Within r²SCAN, Mg₂Al₃Si₂ [C2/m] is found to have a volume of 17.6 Å3/atom. Within r2SCAN+U, Rb₂BaV₃F₁₂ [C2/m] is found to have a volume of 16.3 Å3/atom. RbDy(CO3)2 [C2/c] was studied in r²SCAN, where its volume equals 13.5 Å3/atom. Hf₃Zr₂P₂ [C2/m] was studied in r²SCAN, where its volume equals 19.2 Å3/atom. Within r²SCAN, ScZrCS [P3̄m1] is found to have a volume of 15.4 Å3/atom. Within r²SCAN, hafnium selenite [P2₁/c] is found to have a volume of 15.7 Å3/atom. Within r²SCAN, NiAu₄Sn₁₀ [R3̄m] is found to have a volume of 24.2 Å3/atom. Ba₂HOI [C2/m] was studied in r2SCAN+rVV10, where its volume equals 28.1 Å3/atom. ThNiSnH₂ [P6₃/mmc] was studied in r²SCAN, where its volume equals 14.0 Å3/atom. Tl₃IBr₂ [Immm] was studied in r2SCAN+rVV10, where its volume equals 38.0 Å3/atom. Within r²SCAN, Cu₃Ag₂ [P4/nmm] is found to have a volume of 13.8 Å3/atom. Within r²SCAN, NaLiSiAs₂ [C2/m] is found to have a volume of 21.3 Å3/atom. Within r²SCAN, MgV₂Pt₉ [P4/mmm] is found to have a volume of 14.9 Å3/atom. Rb2KVS4 [Pmmn] was studied in r2SCAN+rVV10, where its volume equals 30.0 Å3/atom. Y₃Mg₃Zn₂Al [P6̄2m] was studied in r²SCAN, where its volume equals 23.1 Å3/atom. BaNi₂Ga₂ [P2₁/c] was studied in r²SCAN, where its volume equals 20.1 Å3/atom.